Simulation summary

At the LAK on r2SCAN geometries level, a Ga atom (bonded to 4 O; 3.33 Å from the defect) at an O vacancy holding one H (charge -1; as H on metal; the missing O was bonded to 2 In, 1 Ga and 1 Zn; nearest metals Zn at 1.8 Å, In at 1.8 Å, Ga at 1.9 Å, In at 2.7 Å and Ga at 3.3 Å) in InGaZnO4 quenched into the amorphous state at 270 K ps⁻¹ (remark: such values missed their lab check; a learned potential made the glass; it may ionize in a larger cell; metals trap two of the electrons, and in HSE06 such forms are almost never as stable as charge +1; includes a lasting rearrangement of the glass) shows a quadrupole coupling C_Q of ⁷¹Ga of 17.2 MHz.